At the r2SCAN+rVV10 level, MgScVS4 [Cm] shows a calculated band gap of 0.22 eV.
At the r2SCAN0 level, ice VIII (H2O) [I41/amd] shows a calculated band gap of 8.67 eV. In experiments on H2O (ice, P63/mmc), the optical gap is 7.4 eV (ultraviolet absorption edge).
According to r2SCAN+rVV10, monoclinic GeO7Sb2 [C2/c] has a volume of 10.8 Å³ per atom.
According to r2SCAN+rVV10, the (111) surface of Co3Mn4SiO13(OH)3 [P1] (remark: may be polar) has a surface energy of 1.51 J/m².